Calculations on the gas-phase reaction GaH2(OtBu) → GaH2(OH) + Me2C=CH2 with ωB97M(2)//PBE0-D3(BJ) (remark: not checked against measurements) yield a single-step enthalpy barrier at 298 K of 247.9 kJ mol⁻¹.

With r2SCAN-D4//ωB97X-D3(BJ), we obtain for the gas-phase DEA pathway from SiCl(NH2)3 to the fragment anion NH2⁻ and its neutral counterpart SiCl(NH2)2 (remark: not checked against measurements) a thermodynamic energy threshold E_thr at 0 K of 3.91 eV.

Calculations on the Rh(CO)3⁻ + I dissociation channel of electron attachment to an isolated RhI(CO)3 molecule with PBE0-D3(BJ)//ωB97X-D3(BJ) (remark: not checked against measurements) yield a thermodynamic energy threshold E_thr at 0 K of 0.41 eV.

With r2SCAN on HSE06 geometries, we obtain for the (P_Si + V_N) complex in beta-Si3N4 (P63/m) (charge -1, spin 1/2, on the N site with 3 Si at a mean 1.74 Å, about C1 symmetry, nucleus: Si with 3 N at 1.78 to 1.83 Å, 2.82 Å from the atom with the most spin) (remark: this charge is never the stable one) an atomic spin population (Voronoi partitioning) of 0.201 electrons.